Computed values

HSE06 hybrid DFT gives Ir replacing In in bixbyite In<sub>2</sub>O<sub>3</sub> (charge +3, spin 3/2, on the In site with 6 O at a mean 2.18 Å, about S6 symmetry, nucleus: Ir with 6 O at 1.93 Å, part of the defect and with the most spin) (remark: transition-metal guests' couplings missed their lab check; much of the isotropic part may be the PAW potential's error; the PAW potential made test molecules' isotropic parts too large; the orbital term is left out, and may be large; the isotropic part lacks core polarization; in a test radical the isotropic part was over 25% off the all-electron value) a principal ¹⁹³Ir hyperfine value (smallest in size) of -65.2 MHz, a principal ¹⁹³Ir hyperfine value (middle in size) of -65.9 MHz and a principal ¹⁹³Ir hyperfine value (largest in size) of -65.9 MHz. HSE06 hybrid DFT predicts that Ir on Zn's site in wurtzite ZnO (P63mc) (charge +1, spin 1, about Cs symmetry, nucleus: Ir with 5 O at 2.01 to 2.14 Å, part of the defect and with the most spin) (remark: transition-metal guests' couplings missed their lab check; much of the isotropic part may be the PAW potential's error; the PAW potential made test molecules' isotropic parts too large; the orbital term is left out, and may be large; the isotropic part lacks core polarization; in a test radical the isotropic part was over 25% off the all-electron value) has a principal ¹⁹³Ir hyperfine value (smallest in size) of -20.3 MHz, a principal ¹⁹³Ir hyperfine value (middle in size) of -27.3 MHz and a principal ¹⁹³Ir hyperfine value (largest in size) of -89.4 MHz.